Calculated properties

LaAsTe (P4/nmm) by DFT-PBEsol -> DOS within ~0.2 eV of EF 0.347 states/eV per atom
vanadium nitride V3N (P6322), at the lattice parameters of Co3N by DFT-PBEsol -> DOS within ~0.2 eV of EF 0.983 states/eV per atom
IrNi4Zn5 intermetallic (P4/mmm) by DFT-r2SCAN -> DOS within ~0.2 eV of EF 0.403 states/eV per atom
MgZr2Rh intermetallic (P4mm), uniaxially strained by +1% along [110] by LAK -> DOS within ~0.2 eV of EF 0.440 states/eV per atom, average band velocity magnitude at EF 4.286 10⁵ m/s
GePb8C (R3m) by DFT-r2SCAN -> DOS within ~0.2 eV of EF 0.324 states/eV per atom
NbHf3CN3 (Pm-3m) by SOGGA -> DOS within ~0.2 eV of EF 0.317 states/eV per atom
LuIr intermetallic (P63/mmc), +2.4% [0001] uniaxial strain, lateral dimensions fixed by DFT-r2SCAN -> DOS within ~0.2 eV of EF 0.920 states/eV per atom, average band velocity magnitude at EF 3.306 10⁵ m/s, energy difference ΔE with respect to the unstrained lattice 7.518 meV per atom, uniaxial tensile stress (negative in compression) 4.514 GPa
MgRuPdIn (F-43m), -2.4% biaxial strain in the (111) plane by r2SCAN-L -> DOS within ~0.2 eV of EF 0.418 states/eV per atom, average band velocity magnitude at EF 5.566 10⁵ m/s, energy difference ΔE with respect to the unstrained lattice 16.99 meV per atom, average in-plane stress (σxx + σyy)/2 (tensile > 0) -7.158 GPa